With rev-vdW-DF2, we obtain for the reaction TiCpCl3* + Si* → TiCpCl2* + SiCl* on Si-terminated C49-TiSi2(021) (axes a < c < b) (remark: this method missed its lab check; a lower path, on which other bonds change too, may exist; the barrier may be too low, as DFT didn't follow the whole path) an activation barrier from the separately adsorbed reactants of 0.32 eV.
Calculations on the vacancy-vacancy pair (V_{Ga}–V_{N}) in hexagonal gallium(III) nitride (charge +3, spin 3/2, about Cs symmetry, nucleus: Ga with 4 N at 1.93 to 1.94 Å, 1.94 Å from the atom with the most spin, mean of 2 alike, the higher in isotropic coupling's size of 2 such) with PBEsol on HSE06 geometries (remark: a state with opposed spins is lower; the ground state is unsure) yield a quadrupole coupling eQVzz/h of ⁶⁹Ga of 9.99 MHz and a net spin on the atom (in its Voronoi cell) of -0.001 electrons.
Calculations on SiF on Ni-terminated delta-Ni2Si(100), cell setting b < a < c (slab cell with a surface area of 1.05 nm²) with optB88-vdW//rev-vdW-DF2 (remark: not checked against measurements; the surface itself rearranges; at best metastable in rev-vdW-DF2) yield a mean formation energy per adsorbate (15.3 per nm², against HF(g), SiH4(g) and H2(g)) of -1.12 eV.
Calculations on the Sn-vacancy pair (Sn_{Ga}–V_{O}) in indium gallium zinc oxide (P2/m, No. 10) (cation-ordered structure, O site coordinated by 2 Ga + 2 Zn (mean distance 1.99 Å), total magnetic moment 1 μB for q = +2 and 0 μB for q = +1) with DFT-HSE06 (remark: one charge is never the lowest (negative U); the pair isn't bound at some charges; such values missed their lab check) yield a relaxation energy (charge +2, from the geometry of charge +1) of 0.98 eV, a Huang Rhys factor (charge +2, from the geometry of charge +1) of 40, an effective phonon energy (charge +2, along the +2/+1 configuration coordinate) of 20 meV, a relaxation energy (charge +1, from the geometry of charge +2) of 1.06 eV, a Huang Rhys factor (charge +1, from the geometry of charge +2) of 39 and an effective phonon energy (charge +1, along the +2/+1 configuration coordinate) of 22 meV.
Calculations on a C vacancy near the SiO2/4H-SiC interface, with SiO2 on both polar faces (SiO2 on C-face 4H-SiC(000-1), interface 2, 0.6 Å deep in the 4H-SiC, site with 4 Si neighbours) with DFT-HSE06 (remark: one site in one model; this method missed its lab check) yield an isotropic Si-29 hyperfine coupling of the atom with the most spin (charge state -1) of -384.3 MHz.
With r2SCAN+rVV10 on rev-vdW-DF2 geometries, we obtain for an ordered monolayer of the alcohol C18H38O (R-OH → RO* + H*, R = octadecyl, H* on a surface anion) on clean Cu2O(111) (surface density 4.84 molecules per nm², 3 in each cell) (remark: not checked against measurements; a non-stoichiometric surface may be more stable; not every molecule is bonded to the surface; protons moved, so the layer isn't quite the equation's product; includes a rearrangement of the surface) a reaction energy per molecule (from the uncoated surface and the gas, negative if favourable) of -2.56 eV.
Calculations on monoclinic (P21/c) Hf0.5Zr0.5O2 with In on 18.8% of the cation sites and compensating vacancies on 4.69% of the O sites (stress-free, one quasi-random Hf13Zr13In6O61 cell) with DFT-r2SCAN yield a mean static permittivity (at fixed strain) of 17.4, a lowest principal static permittivity (at fixed strain) of 14.9, a middle principal static permittivity (at fixed strain) of 18.1 and a highest principal static permittivity (at fixed strain) of 19.2.
With r2SCAN-D4//PBE0-D3(BJ), we obtain for the gas-phase reaction SiH3(NEt2) + HF → SiH3F + HNEt2 (remark: not checked against measurements) a reaction enthalpy at 298 K of -87.3 kJ/mol.
Calculations on the reaction Zr(NMe2)4 → Zr(NMe2)3* + NMe2* (Zr(NMe2)4 = tetrakis(dimethylamido)zirconium) at a full inhibitor layer of (dimethylamino)trimethylsilane (bound by SiMe3(NMe2) + H* → SiC3H9* + C2H7N; 3.0 per nm²) on hydroxylated monoclinic ZrO2 (-111) surface with a bridging OH density of 4.5 nm⁻² (in-plane cell area 1.33 nm²) with ωB97M-V//r2SCAN+rVV10 (remark: not checked against measurements; other bonds change too) yield a reaction energy (from the separated reactants to the adsorbed products) of 0.71 eV.
With DFT-r2SCAN, we obtain for substitutional Ag on the Si site (Ag_{Si}) in 4H-carborundum (Wyckoff 2b site, 4-fold coordinated by C, mean neighbour distance 1.89 Å) (remark: this charge state isn't settled) a distance from the Ag atom to its nearest neighbour, C (charge +2) of 2.12 Å, a displacement of the Ag atom from the lattice site (charge +2) of 0.02 Å, a distance from the Ag atom to its nearest neighbour, C (charge +1) of 2.12 Å and a displacement of the Ag atom from the lattice site (charge +1) of 0.01 Å.
Calculations on perovskite-phase CaTiO3 with Hf occupying 2 of the Ti sites in 8 formula units (single stress-free SQS cell, P21) with DD-PBE0 on r2SCAN+rVV10 geometries (remark: not checked against measurements) yield a calculated band gap of 4.2 eV.
With RPBE, we obtain for Rh self-diffusion along the coincidence interface of Rh(111) with O-terminated α-quartz SiO2(0001) (matched at 13:4 surface cells, rotated by 13.9°, SiO2 strained by -1.5% and -1.5%) (remark: the same calculation in r2SCAN missed its lab check; an idealized interface; metastable, as the host can rebuild around the defect) an activation energy in the easiest direction minus the bulk's of -1.70 eV.
Calculations on a recoiling O atom in Si2N2O (sinoite structure, axes c < b < a, bonded to 2 Si, 200-atom cell at 0 K, kicked along [0.34 -0.12 -1], 70° from pointing at a bonded neighbour, on a line that passes 0.9 Å from the N atom 3.4 Å ahead, one trajectory after a recoil of 10.9 eV) with PBEsol on r2SCAN geometries (remark: not checked against measurements) yield an energy stored in the relaxed damage of 6.45 eV.
With PBEsol ΔSCF on r2SCAN+rVV10 geometries, we obtain for a surface Ru atom (bonded to H, O and 9 Ru; 1.1 Å below the adsorbate-free surface's top heavy atom; one of 3 alike) beside reacted SiH(NMe2)3 (split into C6H18N3Si (on O) and H (on Ru)) on (2×2)-O_hcp/Ru(0001) at θ_O = 0.25 (surface coverage 0.99 nm⁻²) (remark: its lab check passed, but had no case like this; other products may be lower) a core-level Ru 3d5/2 binding energy (from the Fermi level, calibrated to one measured line) of 280.03 eV and a core-level Ru 3d5/2 binding-energy shift (relative to the substrate's own line) of 0.04 eV.
Calculations on the reaction Mo(CH2CHCH2)Cp(CO)2* → Mo(CH2CHCH2)Cp(CO)* + CO* on Mo(110) with RPBE//rev-vdW-DF2 (remark: this method puts whole depositions too far uphill) yield a reaction energy (each species adsorbed separately) of -0.27 eV.
With DD-PBE0, we obtain for a-InGaZnO (In:Ga:Zn = 10:1:1) with one O atom replaced by N (O site originally coordinated by Ga (1.84 Å) and two In (2.04, 2.14 Å), E_F at the CBM, referenced to ½N2 and ½O2) (remark: a learned potential made the glass; not checked against measurements, and a related check on crystals missed; one site in one model) a formation energy (charge +1) of 5.54 eV and a formation energy (charge -1) of 3.73 eV.